Simulation summary

CsFeF3 (P63/mmc) was studied in PBE, where its energy of formation equals -2.29 eV per atom.